When the reaction OH* + aniline → NHPh* + H2O on TiN(111) + 1 ML O (next-layer N sites) + 1/3 ML H (on O) (0.93 nm² cell) is calculated with r²SCAN+rVV10, the product-state length of the newly formed Ti–N bond is 2.26 Å.

When the reaction N-H* + TiI4 → N-TiI3* + HI on amorphous Si$_3$N$_4$ surface with 4.3 NH$_2$ nm⁻² and 4.3 NH nm⁻² (1.16 nm² cell) is calculated with r²SCAN+rVV10 (remark: its edge-sharing tetrahedra may be unusually reactive; one patch of a glass that a learned potential made; other bonds change too; the slab has a lower form), the product-state length of the newly formed Ti–N bond is 1.88 Å.